formula, symmetry, functional, result
V3CrFe2, P4/mmm, DFT-r2SCAN, interband ε2 (3 eV) 27; interband ε2 (5 eV) 9.7
IrRhScY, #216, DFT-r2SCAN, interband ε2 (3 eV) 6.9; interband ε2 (5 eV) 10
Ag15In2La2, #166, DFT-r2SCAN, interband ε2 (0.5 eV) 131; interband ε2 (0.75 eV) 79; interband ε2 (1 eV) 39; interband ε2 (1.25 eV) 23; interband ε2 (1.5 eV) 16; interband ε2 (2 eV) 10
LaNiSb, #186, DFT-r2SCAN, interband ε2 (0.5 eV) 3.6; interband ε2 (0.75 eV) 28; interband ε2 (1 eV) 23; interband ε2 (1.25 eV) 19; interband ε2 (1.5 eV) 17; interband ε2 (2 eV) 14
In5SnSr2, #107, DFT-r2SCAN, interband ε2 (0.5 eV) 23; interband ε2 (0.75 eV) 25; interband ε2 (1 eV) 43; interband ε2 (1.25 eV) 58; interband ε2 (1.5 eV) 35; interband ε2 (2 eV) 20
AgCaPt, #63, DFT-r2SCAN, interband ε2 (3 eV) 9.2; interband ε2 (5 eV) 4.7
ScAgZn4, P6/mmm, DFT-r2SCAN, interband ε2 (3 eV) 13; interband ε2 (5 eV) 6.0
Ca5Ag6In, Immm, DFT-r2SCAN, interband ε2 (0.5 eV) 106; interband ε2 (0.75 eV) 61; interband ε2 (1 eV) 32; interband ε2 (1.25 eV) 20; interband ε2 (1.5 eV) 15; interband ε2 (2 eV) 8.4
LaAgIn3, C2/m, DFT-r2SCAN, interband ε2 (0.5 eV) 72; interband ε2 (0.75 eV) 59; interband ε2 (1 eV) 53; interband ε2 (1.25 eV) 42; interband ε2 (1.5 eV) 34; interband ε2 (2 eV) 27
GaPd4Si3Sr2, #115, DFT-r2SCAN, interband ε2 (0.5 eV) 84; interband ε2 (0.75 eV) 52; interband ε2 (1 eV) 36; interband ε2 (1.25 eV) 22; interband ε2 (1.5 eV) 17; interband ε2 (2 eV) 12
Ag3GaAl2, Pmmn, DFT-r2SCAN, interband ε2 (3 eV) 13; interband ε2 (5 eV) 3.3
N6Nb5, #193, DFT-r2SCAN, interband ε2 (0.5 eV) 25; interband ε2 (0.75 eV) 13; interband ε2 (1 eV) 14; interband ε2 (1.25 eV) 22; interband ε2 (1.5 eV) 22; interband ε2 (2 eV) 18
Ba3Mg3Ag8, Immm, DFT-r2SCAN, interband ε2 (0.5 eV) 79; interband ε2 (0.75 eV) 59; interband ε2 (1 eV) 37; interband ε2 (1.25 eV) 26; interband ε2 (1.5 eV) 19; interband ε2 (2 eV) 12
AlPd3Y2, #194, DFT-r2SCAN, interband ε2 (3 eV) 9.7; interband ε2 (5 eV) 6.9
AuEuSb, #194, r2SCAN+rVV10, interband ε2 (3 eV) 11; interband ε2 (5 eV) 8.1
CuGaRh2Sc4, #166, DFT-r2SCAN, interband ε2 (0.5 eV) 91; interband ε2 (0.75 eV) 50; interband ε2 (1 eV) 24; interband ε2 (1.25 eV) 11; interband ε2 (1.5 eV) 7.3; interband ε2 (2 eV) 6.5